Calculated properties

HSE06 hybrid DFT run on polar orthorhombic hafnium oxide (space group Pca21, No. 29), point defect W(Hf), charge +1, spin 1/2, about C1 symmetry, nucleus: Hf with 7 O at 2.03 to 2.26 Å, 3.47 Å from the atom with the most spin (remark: the electron may be partly the host's own) finished: spin-up minus spin-down electron count in the atom's Voronoi cell = 0.002 electrons, d-orbital spin population in the atom's PAW sphere = 0.001 electrons